First-principles data

| formula | symmetry | case | method | remark | result |
|---|---|---|---|---|---|
| single gas-phase pair of neutral Mn and I atoms | - | lowest-energy state found, μ > 0 for I(δ+) polarity | scalar-relativistic r2SCAN | - | electric dipole moment at an internuclear distance of 0.3 Å 2.07 D; electric dipole moment at an internuclear distance of 0.35 Å 0.71 D; electric dipole moment at an internuclear distance of 0.4 Å 0.90 D; electric dipole moment at an internuclear distance of 0.45 Å -1.78 D; electric dipole moment at an internuclear distance of 0.5 Å 0.48 D; electric dipole moment at an internuclear distance of 0.6 Å 0.24 D |
| the gas-phase dissociative electron attachment e⁻ + SiF3(NHMe) → SiF3 + NHMe⁻ | - | - | CCSD(T)//ωB97X-D3(BJ) | not checked against measurements | thermochemical threshold at 0 K 4.41 eV |
| a-Si₃N₄ slab terminated by NH₂ (4.3 nm⁻²) and NH (4.3 nm⁻²) | - | (cyclopentadienyl)trimethoxohafnium adsorbed, 1.16 nm² periodic slab model | r2SCAN+rVV10 | one patch of a glass that a learned potential made; the slab has a lower form | shortest O–Si distance between the molecule and the surface (O in the molecule, Si in the surface) 1.86 Å; shortest Hf–N distance between the molecule and the surface (Hf in the molecule, N in the surface) 2.36 Å; shortest O–H distance between the molecule and the surface (O in the molecule, H in the surface) 2.13 Å; percentage elongation of the most stretched Hf-O bond of the adsorbate 12 %; net QTAIM (Bader) charge of the adsorbed species -0.14 e |
| gas-phase reaction SiH3(CH2Ph) → SiH2 + toluene | - | - | CCSD(T)//PBE0-D3(BJ) | - | ΔH_rxn at 298 K 224.6 kJ/mol |
| antiparallel ZrSe₂ bilayer at the midpoint of the sliding path from AbC AcB to AbC BaC | - | P = 2 GPa along the layer normal, ABC notation starting at the bottom, uppercase for anion sites | optB86b-vdW | not checked against measurements; sensitive to the choice of valence shells | relative energy (enthalpy) vs. AbC AcB stacking 24.88 meV per unit cell; interlayer distance between facing atomic planes 2.923 Å |
| single gas-phase pair of neutral Li and Sb atoms | - | lowest potential curve found, separated-atom asymptote set to zero | scalar-relativistic LDA | not checked against measurements | potential energy of interaction with the atoms 1.4 Å apart 6.938 eV; potential energy of interaction with the atoms 1.5 Å apart 4.778 eV; potential energy of interaction with the atoms 1.6 Å apart 3.237 eV; potential energy of interaction with the atoms 1.8 Å apart 0.739 eV; potential energy of interaction with the atoms 2 Å apart -0.695 eV; potential energy of interaction with the atoms 2.2 Å apart -1.550 eV |
| the gas-phase dissociative electron attachment e⁻ + MoCpCl2 → MoCl2⁻ + Cp | - | - | r2SCAN-D4//ωB97X-D3(BJ) | not checked against measurements | thermochemical threshold at 0 K 1.33 eV |
| amorphous HfO2 with 6.7 OH per nm² | - | reaction O-H* + Hf(MeCp)2Me(OMe) → O-Hf(MeCp)2(OMe)* + CH4 (Hf(MeCp)2Me(OMe) = methoxo(methyl)bis(methylcyclopentadienyl)hafnium) at a full inhibitor layer of bis(dimethylamino)dimethylsilane (bound by SiMe2(NMe2)2 + H* → SiC4H12N* + C2H7N; 1.7 per nm²), 1.19 nm² cell, gas at 10 Pa | transition-state theory on r2SCAN+rVV10 | not checked against measurements; a surface atom is drawn up, over an unknown barrier; an unconfirmed saddle; one patch of a glass that a learned potential made; with estimated vibrations | log10(A / s⁻¹) for the reaction from the adsorbed state at 250 °C 10.1; lg(k/s⁻¹) for the reaction starting from the adsorbed state, 250 °C -9.8 |
| aluminum atom replacing tungsten in a free-standing 2H-WS₂ monolayer | - | - | r2SCAN+rVV10 | such values missed their lab check | transition level ε(-2/-1) measured from the VBM 2.06 eV; transition level ε(-2/-1) measured down from the CBM -0.09 eV; (-1/-2) charge transition level relative to the vacuum level -3.89 eV |
| rutile TiO₂ with 2 Ti replaced by Al and 1 oxygen vacancy in a supercell of 16 formula units | - | (100) epilayer, -2% biaxial strain, most stable atomic arrangement identified, sp. gr. Cm | r2SCAN+rVV10 | not checked against measurements; the rutile cell can't hold a distortion that may lower it | strain energy E_strain relative to the zero-stress cell 24.7 meV per formula unit; mean in-plane stress σ∥ (tension positive) -6.5 GPa |
| the gas-phase dissociative ionization e⁻ + SiHFClI → SiHClI⁺ + F + 2 e⁻ | - | - | ωB97M-V//ωB97X-D3(BJ) | not checked against measurements | thermochemical threshold at 0 K 13.99 eV |
| cubic W | Im3̄m, no. 229 | uniaxial strain ⊥ (110), zero transverse strain | DFT (r2SCAN) | past the first instability in r2SCAN | smallest Christoffel matrix eigenvalue ρv² over all directions at 24% tensile strain 1.1 GPa |
| aqueous cleavage of the Si-O bond of Si(OH)2-O in the ring Si(OH)2O(Si(OH)2O) (a cluster model of strained SiO2) by OH⁻ | - | associative attack at 1 molar etchant, with 3 more water molecules included explicitly | PBE0-D3(BJ)/SMD//B3LYP-D4 | this method missed its lab check | G(reactant complex) − G(separated reactants) at 25 °C -38.5 kJ/mol; G(TS1) − ΣG(isolated reactants) at 25 °C (Si–O bond formation and 2 H transfers) 2.2 kJ/mol; free energy of the adduct intermediate relative to the isolated reactants at 25 °C -60.0 kJ/mol; Gibbs free energy change ΔG on going from the separated reactants to the second TS (Si–O scission) at 25 °C -56.5 kJ/mol; Gibbs energy ΔG of the post-reactive complex relative to the reactants at infinite separation (25 °C) -111.9 kJ/mol |
| amorphous Ta2O5 with 4.7 OH per nm² | - | reaction O-[C3H9Si]* + MoO2Cl2 → O-MoOCl2(O[C3H9Si])* at a full inhibitor layer of (dimethylamino)trimethylsilane (bound by SiMe3(NMe2) + H* → SiC3H9* + C2H7N; 3.9 per nm²), less one molecule per cell,, 1.27 nm² cell, gas at 10 Pa | transition-state theory on r2SCAN+rVV10 | not checked against measurements; one patch of a glass that a learned potential made; the slab has a lower form; with estimated vibrations | log10(A / s⁻¹) for the reaction from the adsorbed state at 400 °C 13.2; lg(k/s⁻¹) for the reaction starting from the adsorbed state, 400 °C -2.2 |
| dissociation of aqueous [Mn(C₂H₃N₃)(H₂O)₅]²⁺ into [Mn(C₂H₂N₃)(H₂O)₅]⁺ and H⁺ | - | ligand, in any protonation state: 1,2,4-triazole | LC-ωPBE-D3(BJ)/SMD//B3LYP-D4 with no outer waters and a literature proton hydration energy | the same calculation in ωB97M-V/SMD missed its lab check; the method's mean absolute error on like measurements is 4.1 log units | ionisation constant pKa at 25 °C 8.6 |
| a-SiO₂ (4.1 OH/nm²) | - | reaction O-H* + HfCp2Cl2 → O-Hf(C5H5)Cl2* + CpH (HfCp2Cl2 = dichlorobis(cyclopentadienyl)hafnium) at a full inhibitor layer of acetic acid (bound by AcOH + OH* → C2H3O2* + H2O; 3.4 per nm²), less one molecule per cell,, 1.45 nm² periodic slab model | optB88-vdW//r2SCAN+rVV10 | not checked against measurements; one patch of a glass that a learned potential made; the slab has a lower form | transition-state energy relative to the separated reactants 0.50 eV; activation barrier relative to the adsorbed state 1.71 eV; increase in TS energy caused by the inhibitor, relative to the uninhibited surface, each at its best site 0.59 eV; ΔE_rxn (separated reactants → adsorbed products) -0.94 eV; overall reaction energy, separated reactants to separated products -0.41 eV |
| gaseous BHI2 | - | - | PBE0-D3(BJ) | - | μ 0.14 D; HOMO energy -7.65 eV; theoretical HOMO–LUMO separation 5.27 eV; vibrational energy at 0 K 34.0 kJ/mol; molar entropy in the standard state at 298 K 307 J/(mol K) |
| gas-phase reaction Si(OtBu)4 + HF → SiF(OtBu)3 + tBuOH | - | - | transition-state theory on r2SCAN-D4//PBE0-D3(BJ) | not checked against measurements; the barrier from the reactants' complex may be much higher | log10 of the pseudo-first-order rate coefficient (s⁻¹) at 200 °C under 100 Pa of the co-reactant -5.1; log10 of the pseudo-first-order rate coefficient (s⁻¹) at 300 °C under 100 Pa of the co-reactant -3.7; log10 of the pseudo-first-order rate coefficient (s⁻¹) at 400 °C under 100 Pa of the co-reactant -2.8 |
| neutral aqueous hydrolysis of Ge(GeH₃)₂(OH)–SiH₃ (a cluster mimicking SiGe) at the Ge–Si bond | - | +3 explicit H2O, pure H2O, direct, no adduct | LC-ωPBE-D3(BJ)/SMD//B3LYP-D4 | this method missed its lab check | G(reactant complex) − G(separated reactants) at 25 °C 14.2 kJ/mol; Gibbs energy of activation Δ‡G at 25 °C referenced to the separated reactants (Ge–O bond making, Ge–Si bond breaking, hydrogen transfer) 177.2 kJ/mol; Gibbs energy ΔG of the post-reactive complex relative to the reactants at infinite separation (25 °C) 2.4 kJ/mol |
| cubic Rh | Fm3̄m, no. 225 | point defect La_Rh | RPBE + defect scattering theory | - | dilute-limit defect resistivity per at.% 3.61 μΩ cm per at.% |
| cubic In₂O₃ | - | Fᵢ-Fᵢ complex, charge -1, spin 1/2, about C1 symmetry, nucleus: F with 2 In at 2.12 to 2.16 Å and 1 O at 2.31 Å, part of the defect, 2.31 Å from the atom with the most spin | hybrid DFT (HSE06) | in a test radical the isotropic part was over 25% off the all-electron value | ¹⁹F hyperfine A-tensor eigenvalue with the smallest absolute value -6.75 MHz; ¹⁹F principal hyperfine coupling constant (intermediate in magnitude) -7.56 MHz; principal value of A(¹⁹F) with the largest magnitude 345 MHz; core contribution to the ¹⁹F Fermi-contact hyperfine coupling -80.5 MHz |
| gas-phase ion-pair formation e⁻ + SnMeBr → SnBr⁺ + CH3⁻ + e⁻ | - | - | PBE0-D3(BJ)//ωB97X-D3(BJ) | not checked against measurements | thermochemical threshold at 0 K 9.48 eV |
| In-Ga-Zn oxide (amorphous, 4:1:1 metal atomic ratio) | - | O atom (bonded to 3 In and 1 Ga at 1.94 to 2.55 Å), no defects, quench #4 | LAK on r2SCAN geometries | such values missed their lab check; a learned potential made the glass | NQCC C_Q for ¹⁷O 2.88 MHz |
| pristine MgO(100) | - | surface Mg atom (bonded to 5 O, and to Cl of the adsorbate; level with the adsorbate-free surface's top heavy atom) beside intact adsorbed SiMe3Cl, 0.71 nm⁻² coverage | HSE06 ΔSCF on r2SCAN+rVV10 geometries | its lab check passed, but had no case like this; its calibration, in a metal, may not carry over; at best metastable, as a reacted form is lower | Mg 2p3/2 BE (vs. E_vac of the adsorbate-free surface, one-point calibration to experiment) 53.80 eV |
| Cl elimination from cyclo[CH(SiCl₃)CHCHCHCH]* to give cyclo[CH(SiCl₂)CHCHCHCH]* + Cl* on the Si-terminated (112) face of tetragonal MoSi₂ | - | - | rev-vdW-DF2 | not checked against measurements; the surface itself rearranges | reaction energy with each species adsorbed separately -1.03 eV |
| pristine Ru(0001) surface | - | reaction TiCl4 → TiCl3* + Cl* (dissociative adsorption), 1.01 nm² simulation cell | rev-vdW-DF2//r2SCAN+rVV10 | not checked against measurements | E_ads of the unreacted molecule (negative = bound) -2.96 eV |
| rock-salt TiC(001) / hcp Ru(0001) junction | - | stacking from bottom to top, 10:15 coincidence cell, strain ≤ 1.3%, close-packed rows rotated by 4° from one crystal to the next | DFT (r2SCAN) | an idealized interface | interlayer spacing (between the lower TiC and the upper Ru) 2.10 Å; shortest distance from C atoms in the lower TiC to atoms of the upper Ru slab 2.07 Å; shortest distance from Ti atoms in the lower TiC to atoms of the upper Ru slab 2.46 Å |
| wurtzite GaN | P63mc | O on N's site next to a vacancy of N, in its lowest form at each charge | hybrid DFT (HSE06) | not checked against measurements | relaxation volume in charge state 0 -1.3 Å³; formation energy sensitivity to equibiaxial tensile strain in the (001) plane for the defect with charge 0, ∂E_form/∂ε 26 meV/%; strain derivative of the defect formation energy for uniaxial stress along [100] (tensile strain positive), charge state 0, minimum over defect orientations -37 meV/%; strain derivative of the defect formation energy for uniaxial stress along [100] (tensile strain positive), charge state 0, maximum over defect orientations 100 meV/% |
| α-AlF₃(011̄2) with a single AlF₃ ad-unit | - | reaction Al* + 3 F* + 2 Hacac(g) → AlF(acac)2(g) + 2 HF(g) at the added Al atom (originally bonded to 5 F), in-plane supercell area: 1.92 nm2 | RPBE//r2SCAN+rVV10 | r2SCAN+rVV10 missed its lab check on which materials etch | overall ΔE per removed atom 1.30 eV |
| In-Ga-Zn oxide (amorphous, 1:3:2 metal atomic ratio) | - | O atom (bonded to 1 In and 3 Zn; 3.73 Å from the defect) at an O vacancy holding two H (charge +2; as one H on metal and a hydroxyl; the missing O was bonded to 2 Ga and 1 Zn; nearest metals Ga at 1.7 Å, Zn at 1.9 Å, Ga at 2.5 Å, Ga at 3.1 Å and In at 3.5 Å) | DFT (r2SCAN) | such values missed their lab check; a learned potential made the glass | NQCC C_Q for ¹⁷O 2.42 MHz; asymmetry parameter of the nuclear quadrupole interaction 0.36 |
| CH₃CH₂CH₂/ScSi(010) (Sc/Si-terminated, axis convention c < a < b) | - | - | rev-vdW-DF2 | the program warned about an electronic state | total net Bader charge summed over the adsorbate atoms -0.66 e; ΔΦ upon adsorption (1 adsorbate per 1.16 nm²) -0.06 eV; highest harmonic vibrational frequency of the adsorbate 3012 cm-1 |
| a-InZnO (In:Zn = 1:2) | - | interstitial H (charge 0; as H on metal; nearest metals Zn at 1.7 Å, In at 2.0 Å, Zn at 2.3 Å, In at 2.8 Å and In at 2.9 Å) | DFT (r2SCAN) | not checked against measurements; a learned potential made the glass; the structure isn't a minimum in HSE06; this form is never the stable one in HSE06 | overall ESR hyperfine broadening from In, Ga and H nuclei (standard deviation σ) 24.3 mT; RMS field spread σB of the whole In, Ga and H EPR hyperfine pattern about its center of gravity (largest single-nucleus contribution excluded) 11.7 mT; spin delocalization (participation ratio, fraction of the ~160-atom cell) 0.063 |